First-principles data

When trichloro(cyclopentadienyl)hafnium adsorbed on a full inhibitor layer of aniline (bound by aniline + OH* → C6H6N* + H2O; 4.2 per nm²), less one molecule per cell, on amorphous HfO2 surface with an OH density of 6.7 nm⁻² (1.19 nm² cell) is calculated with transition-state theory on ωB97M-V//r2SCAN+rVV10 (remark: not checked against measurements; one patch of a glass that a learned potential made; with estimated vibrations), the Ea(molecular desorption, 250 °C) in the Arrhenius rate law is 0.84 eV, the 150 °C rate constant for desorption as the intact molecule, as log10(k/s⁻¹) is 7.8, the 250 °C rate constant for desorption as the intact molecule, as log10(k/s⁻¹) is 9.7 and the 350 °C rate constant for desorption as the intact molecule, as log10(k/s⁻¹) is 11.0.